Computed values

compound; space group; method; result
IrRuSr8O12; R-3, No. 148; SevenNet-l3i5 (machine-learned potential); "modulus of rigidity (Hill average) 42.55 GPa; polycrystalline Young's modulus (Hill) 110.6 GPa; frequency of the highest optical mode at Γ in the computed cell 539.2 cm⁻¹; enthalpy of mixing ΔH_mix from the R-3c end members Sr4IrO6 and Sr4RuO6 -0.094 meV atom⁻¹; Hill-averaged Poisson ratio 0.299; longitudinal wave speed cL in a polycrystal 5.025 km/s"
SnAlBaH; P3m1, No. 156; PET-OMat-S (machine-learned potential); "modulus of rigidity (Hill average) 30.41 GPa; polycrystalline Young's modulus (Hill) 72.25 GPa; elastic constant C11 99.05 GPa; elastic constant C12 22.41 GPa; elastic constant C13 19.62 GPa; elastic constant C33 47.40 GPa"
Sn2GeSe4; C2/m, No. 12; PET-OMAD-S (machine-learned potential); "modulus of rigidity (Hill average) 19.88 GPa; polycrystalline Young's modulus (Hill) 51.91 GPa; frequency of the highest optical mode at Γ in the computed cell 201.4 cm⁻¹; Hill-averaged Poisson ratio 0.305; longitudinal wave speed cL in a polycrystal 3.470 km/s; transverse acoustic velocity vT in polycrystalline form 1.837 km/s"
SrPtZn; P63/mmc; PET-OMat-S (machine-learned potential); "modulus of rigidity (Hill average) 20.38 GPa; polycrystalline Young's modulus (Hill) 54.80 GPa; elastic constant C11 106.6 GPa; elastic constant C12 72.13 GPa; elastic constant C13 39.74 GPa; elastic constant C33 58.44 GPa"